compound & symmetry & method & result \\
\hline
MgCo2O3 & Cmmm & HSE & calculated least direct gap 4.02 eV; density 5.55 g/cm³ \\
Ca$_2$Y$_2$O$_5$ & Cmcm & r²SCAN & magnetic moment 0.0 μB/atom \\